Computed values

| Formula | Symmetry | System | Theory | Remark | Result |
|---|---|---|---|---|---|
| vacancy of O at the 180° domain wall on (11-20) in R3c LiNbO3 | - | Y wall, defect charge +2 e, site (0.25, 0.625, 0.875) of the paraelectric rhombohedral parent cell, A_wall = 82 Å² per defect | PBEsol on r²SCAN+rVV10 geometries | not checked against measurements | barrier for the same area of wall without the defect 0.172 eV |
| gaseous Ph | - | name: phenyl radical | B2GP-PLYP-D3(BJ)//ωB97X-D3(BJ) | not checked against measurements | vertical ionization energy 9.08 eV; vertical electron affinity 0.61 eV; anion vertical detachment energy 1.45 eV |
| the gas-phase reaction Al(N(CH3)2)2(EtCp) → AlH(N(CH3)2)(EtCp) + CH3NCH2 | - | - | r²SCAN-D4//PBE0-D3(BJ) | not checked against measurements | reaction enthalpy at 298 K 151.8 kJ/mol |
| WOI3* → WI3* + O* on the Si-terminated tetragonal WSi2(112) surface | - | - | r²SCAN+rVV10//rev-vdW-DF2 | this method puts whole depositions too far uphill; the surface itself rearranges | reaction energy (each species adsorbed separately) -1.05 eV |
| amorphous InGaZnO4 (cooled at 270 K/ps) | - | O atom (bonded to 2 Ga and 1 Zn; 3.57 Å from the defect) at an O vacancy (charge 0; the missing O was bonded to 1 Ga and 2 Zn; nearest metals Ga at 1.5 Å, Zn at 1.7 Å, Zn at 1.9 Å, Ga at 2.7 Å and Ga at 2.7 Å) | HSE06 on r²SCAN geometries | such values missed their lab check; a learned potential made the glass; includes a lasting rearrangement of the glass | quadrupole coupling C_Q of ¹⁷O 5.91 MHz |
| bixbyite indium sesquioxide | Ia-3 | Li-on-In substitution (Li_In), -1 charge state, spin-1/2, at the In site with 6 O neighbors at an average distance of 2.19 Å, near-C1 symmetry | HSE06 hybrid DFT | this charge is never the stable one | net spin on all the In atoms -0.02 electrons; net spin on all the Li atoms 0.00 electrons; net spin on all the O atoms 1.02 electrons |
| In-Ga-Zn oxide (amorphous, 3:2:1 metal atomic ratio) | - | O atom (bonded to 1 In, 2 Ga and 1 Zn at 1.92 to 2.37 Å), non-defective cell, melt-quench realization 1 | r²SCAN with semicore states | such values missed their lab check; a learned potential made the glass | quadrupole coupling C_Q of ¹⁷O 2.88 MHz |
| Hf0.5Zr0.5O2 in the tetragonal P42/nmc structure with Ga replacing 6.25% of the cations, charge-balanced by vacancies on 1.56% of the O sites | - | +1% biaxial strain relative to the polar phase's (111) plane, lowest-energy orientation for this phase, one Hf15Zr15Ga2O63 SQS cell | HSE06 on r²SCAN+rVV10 geometries | the same calculation in r2SCAN+rVV10 missed its lab check; the tetragonal cell is distorted, and is tetragonal only on average | energy relative to the polar Pca21 film 15.6 meV per formula unit |
| the aqueous cleavage of the Si-H bond of Si(OSiH3)(SiH3)(OH)-H (a cluster model of silicon with oxygen) by HF2⁻ | - | 3 further explicit waters, etchant at 1 mol/L, associative path | LC-ωPBE-D3(BJ)/SMD//B3LYP-D4 | this method missed its lab check | Gibbs energy of the reactant complex relative to the separated reactants (25 °C) 21.4 kJ/mol; Gibbs energy of the first transition state relative to the separated reactants (Si-F forms, 25 °C) 50.5 kJ/mol; Gibbs energy of the intermediate relative to the separated reactants (adduct, 25 °C) 32.9 kJ/mol; Gibbs energy of the second transition state relative to the separated reactants (Si-H breaks and H transfer, 25 °C) 53.0 kJ/mol; Gibbs energy of the product complex relative to the separated reactants (25 °C) -76.3 kJ/mol |
| rhombohedral aluminum trifluoride | - | Cl-on-F substitution (Cl_F), using elemental reference phases for the atomic chemical potentials | r²SCAN with HSE06 band edges | not checked against measurements | formation energy with Fermi level in mid gap 4.06 eV; most stable charge with Fermi level in mid gap 0.00 e |
| diamond (carbon) | - | substitutional Na (Na_C), defect conc. 1E20/cm3, q = +1, 2 unpaired e⁻, excl. free-carrier scattering | HSE06 (partly with r²SCAN force constants) + T-matrix and Boltzmann transport | the same calculation in r2SCAN missed its lab check on dopants that give free carriers; leaves out scattering by the defect's spin or reorientation; rough, as its spin state depends on the k-points | reduction of the lattice thermal conductivity at 300 K 76 %; added thermal resistivity at 300 K 1.2 m K/kW |
| gaseous Me2S2 | - | name: dimethyl disulfide | ωB97M-V without VV10//ωB97X-D3(BJ) | - | dipole moment 1.98 D |